DFT results

According to rVV10, ZrSn3S7Se in P3m1 (+3.38% shear, axes [11-20] and [1-100]) has a strain energy of 3.635 meV atom⁻¹ and a σ_shear of 1.442 GPa. At the DD-RSH-CAM level, SrCa2As2 in P-3m1 shows a theoretical direct band gap of 2.481 eV.